Calculations on p-type transport in tetragonal SrMgBiF (P4/nmm) with r²SCAN + SOC (remark: The undoped crystal's own electrons and holes change the coefficient by 10 μV/K or more up to 10¹⁸ per cm³ at 900 K, and the second set's often at heavier doping and lower temperature too. Those values hang on the gap, and on giving electrons and holes the same relaxation time. r2SCAN usually makes a gap too narrow. HSE06 gives these bands a gap of 0.78 eV) yield a peak τ-scaled power factor σS²/τ at 300 K of 11 ×10¹⁰ W/(m K² s), a peak τ-scaled power factor σS²/τ at 600 K of 27 ×10¹⁰ W/(m K² s) and a peak τ-scaled power factor σS²/τ at 900 K of 44 ×10¹⁰ W/(m K² s).
Calculations on electrons in ErVO4 (I41/amd) with HSE06 yield a peak τ-scaled power factor σS²/τ at 300 K of 4.4 ×10¹⁰ W/(m K² s), a peak τ-scaled power factor σS²/τ at 600 K of 12 ×10¹⁰ W/(m K² s) and a peak τ-scaled power factor σS²/τ at 900 K of 20 ×10¹⁰ W/(m K² s).
With HSE06 + SOC, we obtain for mobile electrons in monoclinic AgInW2O8 (silver indium tungstate) (P2/c) a peak τ-scaled power factor σS²/τ at 300 K of 12 ×10¹⁰ W/(m K² s), a peak τ-scaled power factor σS²/τ at 600 K of 17 ×10¹⁰ W/(m K² s) and a peak τ-scaled power factor σS²/τ at 900 K of 18 ×10¹⁰ W/(m K² s).
Calculations on mobile electrons in orthorhombic Ca3In2P4 (Pnnm) with r²SCAN + SOC yield a peak τ-scaled power factor σS²/τ at 300 K of 8.6 ×10¹⁰ W/(m K² s), a peak τ-scaled power factor σS²/τ at 600 K of 20 ×10¹⁰ W/(m K² s) and a peak τ-scaled power factor σS²/τ at 900 K of 31 ×10¹⁰ W/(m K² s).